Computed values

* OH-bearing amorphous SiO₂ in reconstructed form, with HCl added at 0.7 per nm², recoil ejection of HCl from the surface, 0.5007 eV recoil of HCl as a whole along the outward surface normal, no covalent bonds to the surface, Cl 0.22 Å below the highest atom, 1.45 nm² cell, 0 K, single trajectory: r2SCAN molecular dynamics (remark: a learned potential made the glass) magnetic moment within the HCl's atomic spheres (at 31.3 fs) 0.00 μB, magnetic moment within the HCl's atomic spheres (at 64.3 fs) 0.00 μB, magnetic moment within the HCl's atomic spheres (at 100.3 fs) 0.00 μB, magnetic moment within the HCl's atomic spheres (at 142.3 fs) 0.00 μB, magnetic moment within the HCl's atomic spheres (at 191.8 fs) 0.00 μB